Calculated properties

MgO (space group Fm$\bar{3}$m, cubic), $\mathrm{Ni_{i}}$ migration, path: the lowest for long-range travel, charge +2 by DFT-r2SCAN (remark: a rival form or path lies close; the supercell may bias an open shell's anisotropy; not checked against measurements) → lowest slope of migration energy vs. tensile biaxial strain in the (001) plane among hop orientations -291 meV/%, rate of change of the diffusion barrier with equibiaxial tensile strain in the (001) plane, highest value over orientations 137 meV/%, lowest (signed) strain coefficient of the migration energy among orientations, under uniaxial tension along [110] -146 meV/%, upper limit over orientations of the slope of hopping barrier versus tensile strain, uniaxial loading along [110] 65 meV/%
clean rutile SnO$_{2}$(110), surface Sn atom (bonded to 5 O, and to F of the adsorbate; 1.5 Å below the adsorbate-free surface's top heavy atom) beside reacted MoF6 (split into F5Mo (on O and Sn) and F (on Sn)), coverage 0.78 per nm² by PBEsol ΔSCF on r2SCAN+rVV10 geometries (remark: its lab check passed, but had no case like this; its calibration, in a metal, may not carry over; other products may be lower; less sure, as electrons probably drifted into a level that the hole pulls down) → BE(Sn 3d5/2) relative to E$_{vac}$ of the surface prior to adsorption (single-line experimental calibration) 493.22 eV
hydrogenated amorphous silicon-carbon alloy (a-SiC:H) with 42 at.% H (model composition Si$_{40}$C$_{44}$H$_{60}$), reaction Si-C + HCl → Si-Cl + H-C of one molecule with one Si-C bond, at one 1.95 Å bond picked as typical, with the attacked Si bonded to 1 H and 3 C, and the leaving C to 4 Si at angles of 108°, 109° and 110° to the bond by PBE0-D3(BJ) on r2SCAN+rVV10 geometries (remark: barely checked against measurements; the glass is a bond-switching model; probably about 0.2 eV too low, to judge by coupled cluster on molecules; the highest of 2 saddles; a higher saddle may lie on the way) → transition-state energy relative to the gas-phase molecule and pristine glass 2.81 eV, E$_{a}$ (from the molecule's lowest state next to the bond) 2.20 eV
gaseous SiF2Cl, name: chlorodifluorosilyl radical by binary-encounter-Bethe (BEB) theory on G0W0 levels//ωB97X-D3(BJ) (remark: not checked against measurements) → electron-impact TICS at 12 eV 0.112 Å², electron-impact TICS at 15 eV 0.588 Å², electron-impact TICS at 20 eV 2.03 Å², electron-impact TICS at 30 eV 4.60 Å², electron-impact TICS at 50 eV 6.99 Å², electron-impact TICS at 70 eV 7.74 Å²
Rh(100): cyclo[CCH(O)CH$_{2}$CH$_{2}$CCHCH$_{2}$CH$_{2}$]* → cyclo[CCH(O)CH$_{2}$CH$_{2}$CCHCHCH$_{2}$]* + H* by harmonic transition-state theory on optB88-vdW//rev-vdW-DF2 (remark: the same calculation in rev-vdW-DF2 missed its lab check on barriers; the path may rise further; only an estimate, as no saddle converged) → log10 k$_{f}$(200 °C) in s⁻¹ 9.7, log10 k$_{f}$(300 °C) in s⁻¹ 10.3, log10 k$_{f}$(400 °C) in s⁻¹ 10.6, log10 k$_{b}$ (s⁻¹ per site, unit coverages) at 300 °C 4.6
RuAl (space group Pm$\bar{3}$m, cubic), dissolved Y, rich limits set by the pure elements or spontaneous vacancies, ignoring other compounds by optB86b-vdW on r2SCAN geometries (remark: the same calculation in r2SCAN missed its lab check; this route is in doubt) → Q (V_Ru mechanism, equilibrium, Ru-rich, from the most stable site) 4.55 eV, equilibrium activation energy for diffusion by the Al vacancy mechanism, relative to its most stable site (Ru-rich limit) 5.23 eV, equilibrium activation energy for diffusion by the Ru vacancy mechanism, relative to its most stable site (Al-rich limit) 2.34 eV, Q (V_Al mechanism, equilibrium, Al-rich, from the most stable site) 8.04 eV
amorphous Ga-Zn-O with Ga:Zn = 2:1, O atom (bonded to 2 Ga and 1 Zn at 1.82 to 2.04 Å), defect-free, quenched sample 7 by HSE06 on r2SCAN geometries (remark: such values missed their lab check; a learned potential made the glass) → electric quadrupole coupling constant C_Q of the O-17 nucleus 6.89 MHz
Si2N2O (space group Cmc21), B on Si's site next to B on Si's site, in its lowest form at each charge by DFT-HSE06 (remark: the supercell may bias an open shell's anisotropy; not checked against measurements) → biaxial strain coefficient of the formation energy ((001) plane, tensile strain positive) in charge state -1, Fermi energy at the valence-band maximum 273 meV/%, formation energy change per unit tensile strain under [100] uniaxial stress, q = -1, E$_{F}$ at the valence band maximum 95 meV/%
aminated monoclinic HfO$_{2}$(001) with 3.8 × 10¹⁴ cm⁻² bridging NH$_{2}$ and 3.8 × 10¹⁴ cm⁻² bridging OH, O atom (bonded to 2 O) of intact adsorbed O3, coverage 0.95 per nm² by PBEsol ΔSCF on r2SCAN+rVV10 geometries (remark: not checked against measurements; the surface is metastable, as it has a lower form; at best metastable, as a reacted form is lower; a bond of the surface opens; less sure, as electrons probably drifted into a level that the hole pulls down) → O 1s CLS vs. O bonded to 2 O in gas-phase O$_{3}$ -8.50 eV
Ni3Si (space group Pm-3m), Cl trapped at a vacancy of Si by DFT-r2SCAN (remark: not checked against measurements; the small cell strains the interstitial, raising its energy) → log10 of the vacancy concentration per host atom required to trap 50% of the Cl at 100 °C -78.0, log10 of the vacancy concentration per host atom required to trap 50% of the Cl at 400 °C -43.3, log10 of the vacancy concentration per host atom required to trap 50% of the Cl at 800 °C -27.2
cubic Y$_{2}$O$_{3}$, $\mathrm{Hf_{Y}}$–$\mathrm{Ge_{Y}}$ complex, in its lowest form at each charge by DD-r2SCAN (remark: not checked against measurements) → relaxation volume for q = -1, E$_{F}$ at the VBM 0.2 Å3, relaxation volume of the defect with charge -1, electron chemical potential at the CBM -4.5 Å3
zb-AlN supercell whose cation sublattice is 2.08% titanium and whose anion sublattice is 2.08% carbon, stress-free, one quasi-random Al47TiCN47 cell by DFT (LDA) (remark: the same calculation in HSE06 missed its lab check) → calculated bandgap energy (counting any defect levels) 2.81 eV
GaN(10-10), with one NH2 on each top Ga and one H on each top N, reaction N-Ga(NMe2)2* + NH3 → N-Ga(NH2)(NMe2)* + HNMe2 (co-reactant's ligand exchange; following N-H* + Ga(NMe2)3 → N-Ga(NMe2)2* + HNMe2; the grafted Ga is bonded to one NH and one NH2 of the surface), 0.99 nm² cell by rev-vdW-DF2//r2SCAN+rVV10 (remark: r2SCAN+rVV10 missed its lab check on barriers; a higher saddle may lie on the way) → E$_{a}$ (from the adsorbed state) 0.76 eV, transition-state energy relative to the separated reactants 0.13 eV, activation barrier for the reverse reaction, starting from the adsorbed products 0.31 eV
monoclinic ZrO$_{2}$ (space group P2$_{1}$/c, monoclinic), $\mathrm{H_{i}}$–$\mathrm{Sc_{Zr}}$ complex, charge 0 by DFT-r2SCAN → Bader atomic charge at a single O site (distance to defect centre: 1.3 Å) -1.36 e, Bader atomic charge at a single O site (distance to defect centre: 1.6 Å) -1.32 e, Bader atomic charge at a single O site (distance to defect centre: 2.2 Å) -1.30 e, Bader atomic charge at a single O site (distance to defect centre: 2.5 Å) -1.35 e, Bader atomic charge at a single O site (distance to defect centre: 2.8 Å) -1.35 e, Bader atomic charge at a single Zr site (distance to defect centre: 2.9 Å) 2.65 e
α-AlF3(01-12) at its fivefold site, reaction Al(OH)3* → Al vacancy + Al(OH)3(g) at a top Al atom (originally bonded to 5 F), 1.92 nm² cell by RPBE//r2SCAN+rVV10 (remark: not checked against measurements) → ΔE$_{des}$ of the etch product 3.63 eV
interstitial H at the interfaces of SiO$_{2}$ on both polar surfaces of Al$_{0.25}$Ga$_{0.75}$N, 2.6 Å into the Al0.25Ga0.75N from interface 2, the N face, (000-1), of Al0.25Ga0.75N against SiO2, bonded to 1 N at charge +1, bonded to 3 Al at charge -1 by TASK (remark: one site in one model; a metastable level in HSE06; the H stays a proton, with its electrons on the stack's own atoms; its depth differs with its charge; the same calculation in HSE06 missed its lab check) → energy of the 0/-1 transition level relative to the valence-band edge of Al$_{0.25}$Ga$_{0.75}$N 1.84 eV
the reaction AlH3(N(CH3)3)* → AlH3* + N(CH3)3* on Ir(111) precovered with 3.1 acac per nm², 1.61 nm² cell, acac: acetylacetonate by harmonic transition-state theory on rev-vdW-DF2 (remark: this method missed its lab check on clean surfaces' barriers; a bond is so stretched that an adsorbate may be little more than its pieces; the layer rearranges into a higher form than its reference, and a lower one may exist; an adsorbed state may be short-lived; it may split as it lands; the layer has a lower arrangement that the search missed; the barrier may be far too high, as the path may not begin at the reactant's lowest pose; the search may have missed a lower arrangement of the layer; only an estimate, as no saddle converged; may be too fast, as any rise to the separated fragments isn't counted) → log10 k$_{f}$(200 °C) in s⁻¹ -1.5, log10 k$_{f}$(300 °C) in s⁻¹ 1.3, log10 k$_{f}$(400 °C) in s⁻¹ 3.3
WOF$_{4}$* → WOF$_{3}$* + F* on W-precovered, Si-terminated tetragonal WSi$_{2}$(112) (18.5 W/nm²), 1.24 nm² cell by rev-vdW-DF2 (remark: this method missed its lab check on clean surfaces' barriers; an adsorbed state may be short-lived; it may split as it lands; the layer is metastable; only an estimate, as no saddle converged) → reaction barrier measured from the adsorbed reactant 0.01 eV
4H-SiC (space group P63mc), Mg on Si's site next to interstitial F, on the quasi-cubic site of Si, net spin 1 μB at charge 0 and 0 μB at charge -1 by DFT-r2SCAN (remark: such values missed their lab check) → Franck–Condon relaxation energy in charge state 0 after a vertical transition from charge state -1 0.32 eV, Franck–Condon relaxation energy in charge state -1 after a vertical transition from charge state 0 0.42 eV
(10$\bar{1}$4) facet of MnCl$_{2}$, reaction Mn* + Cl* + iPrOH(g) → Mn(OiPr)* + HCl(g) at a top Mn atom (originally bonded to 5 Cl), 1.58 nm² cell by RPBE//r2SCAN+rVV10 (remark: not checked against measurements) → ΔE$_{uptake}$ of the ligand 1.16 eV
bare zinc-blende ZnS(110), etch step HCl(g) → Cl (on 1 Zn) + H (on 1 S), with the surface's Zn-S parted (HCl splitting its H-Cl bond, starting over Zn and S), 1.22 nm² cell by HSE06-D3(BJ)//r2SCAN+rVV10 (remark: not checked against measurements; a lower path may exist) → energy barrier from the adsorbed reactants to the transition state 0.68 eV, transition-state energy relative to the separated reactants 0.09 eV, backward barrier 0.30 eV
Ga$_{2}$O$_{3}$ in the amorphous state, O atom (of a hydroxyl; neighbours Ga at 1.88 Å (which has 4 O), Ga at 1.94 Å (5 O); H at 0.976 Å; 0.98 Å from the defect) at interstitial H (charge +1; as a hydroxyl; nearest metals Ga at 2.5 Å, Ga at 2.5 Å, Ga at 2.8 Å, Ga at 2.9 Å and Ga at 3.2 Å) by DFT-r2SCAN (remark: such values missed their lab check; a learned potential made the glass; includes a lasting rearrangement of the glass; the sign means little, as η is near 1) → electric quadrupole coupling constant C_Q of the O-17 nucleus -6.35 MHz, η$_{Q}$ 0.90
intermediate formed when MoO$_{2}$Br$_{2}$ undergoes gas-phase ligand exchange with TiCl$_{4}$ to yield MoO$_{2}$BrCl and TiBrCl$_{3}$, singlet, whose only reacting bonds are the old Mo-Br and the new Mo-Cl, off the path by PBE0-D3(BJ)//ωB97X-D3(BJ) (remark: not checked against measurements) → enthalpy relative to the separated reactants at 298 K -4.3 kJ mol⁻¹
MgZnO$_{2}$, Pmc2₁ phase, with 3.12% of O replaced by H (1.3 × 10^21 cm^-3), ordered alloy, periodic array of neutral dopants, site beside 2 Mg and 2 Zn, at the undoped r2SCAN lattice, site symmetry m, no spin-orbit coupling by LAK on r2SCAN geometries (remark: the same calculation in HSE06 missed its lab check; another form is close in energy, and other methods may prefer it) → optical bandgap increase with E$_{F}$ raised rigidly in the undoped host bands to give the same electron count 1.094 eV, electron optical mass (pristine host, rigid-band model, same carrier concentration) 0.505 m_e, bare plasma energy for the same number of electrons in the rigid bands of the undoped host 1.90 eV